First-principles data

clean TiN(100) versus amorphous SiO₂ with a surface OH density of 4.1 per nm², initial uptake of bis(cyclopentadienyl)ruthenium after the inhibitor (dimethylamino)trimethylsilane (100 Pa; a full layer wherever it stays), P_prec = 10 Pa
functional: transition-state theory on optB88-vdW//r²SCAN+rVV10 (no better than guessing on published processes)
remark: r2SCAN+rVV10 missed its lab check on sticking probabilities; first steps on ideal surfaces, not a film's selectivity; one patch of a glass that a learned potential made; the limits are for a further step that takes 1 s or no time; the slab has a lower form; this approach missed its lab check on selectivity; uptake on SiO2 may be too high; uptake on TiN(100) may be too high
lower-bound log₁₀ uptake-rate ratio, TiN(100)/SiO₂, at 150 °C: 31.0
lower-bound log₁₀ uptake-rate ratio, TiN(100)/SiO₂, at 250 °C: 25.3
log10 of the TiN(100)/SiO₂ uptake rate ratio, upper limit, at 150 °C: 35.4
log10 of the TiN(100)/SiO₂ uptake rate ratio, upper limit, at 250 °C: 28.9